| formula | symmetry | system | method | remark | lowest eigenvalue of the saddle-point elastic dipole tensor relative to the orientation-averaged ground state (positive for lattice expansion) [eV] | second-largest eigenvalue of the migration dipole tensor P_sad − ⟨Pgs⟩, ground state averaged over its orientations, positive sign for dilation [eV] | highest principal value of the activation elastic dipole tensor (saddle point minus orientation-averaged ground state, positive for expansion) [eV] |
|---|---|---|---|---|---|---|---|
| θ-TaN | P-6m2 | Pd migration by the vacancy mechanism, path: the lowest for long-range travel within one plane, on Ta's site, paired with a vacancy of Ta | r²SCAN | a rival form or path lies close; not checked against measurements | 2.2 | 3.8 | 14.2 |
| alpha-gallium nitride | - | Mo(i) diffusion, path: the lowest for long-range travel within one plane, charge +2 | HSE | a rival form or path lies close; the supercell may bias an open shell's anisotropy; a loosely converged saddle; not checked against measurements | 1.0 | 3.7 | 14.4 |
| calcium fluoride | Fm-3m | Ni(i) diffusion, path: the lowest for long-range travel, charge +2 | HSE | a rival form or path lies close; the supercell may bias an open shell's anisotropy; not checked against measurements | -0.5 | 5.0 | 15.2 |
| body-centered cubic tungsten | - | diffusion of tungsten-site vanadium via tungsten vacancies, path: the lowest for long-range travel | GGA-PBEsol | a rival form or path lies close; this method missed its lab check | -5.7 | 4.4 | 4.5 |
| Si2N2O | Cmc21 | Be migration by the interstitial mechanism, path: the lowest for long-range travel along one line, charge +2 | HSE | a rival form or path lies close; not checked against measurements | -23.8 | -17.1 | -8.0 |
| zirconium silicate | I4_1/amd | Li(i) diffusion, path: the lowest for long-range travel along one line, charge +1 | r²SCAN | not checked against measurements | -2.2 | -1.1 | 1.3 |
| bixbyite yttrium oxide | - | Ni(i) diffusion, path: the lowest for long-range travel, charge +2 | GGA-PBEsol | the supercell may bias an open shell's anisotropy; not checked against measurements | -4.7 | 4.8 | 6.6 |
| anatase (titanium dioxide) | - | Zn(i) diffusion, path: the lowest for long-range travel, charge +2 | GGA-PBEsol | not checked against measurements | -6.3 | 3.8 | 6.3 |
| tetragonal germanium dioxide | - | diffusion of germanium-site niobium via germanium vacancies, path: the lowest for long-range travel along one line, charge -3 | HSE | a rival form or path lies close; not checked against measurements | 2.9 | 15.7 | 17.3 |
| wurtzite zinc oxide | - | Au(i) diffusion, path: the lowest for long-range travel, charge +1 | r²SCAN | a rival form or path lies close; not checked against measurements | -2.5 | 0.0 | 2.0 |
| rutile SnO2 | P42/mnm | V migration by the interstitial mechanism, path: the lowest for long-range travel along one line, charge +3 | r²SCAN | the supercell may bias an open shell's anisotropy; not checked against measurements | 2.6 | 3.4 | 3.4 |